DFT results

| formula | symmetry | system | theory | remark | ΔE_f relative to the most stable Pt site (Ta-rich limit set by E_f = 0 for a native defect) [eV] | ΔE_f relative to the most stable Pt site (Si-rich limit set by E_f = 0 for a native defect) [eV] | ΔE_f relative to the most stable Pt site (midpoint chemical potentials) [eV] |
|---|---|---|---|---|---|---|---|
| TaSi2 | P6_222, hexagonal | Pt_Si | PBEsol | not checked against measurements | 0.00 | 2.84 | 0.00 |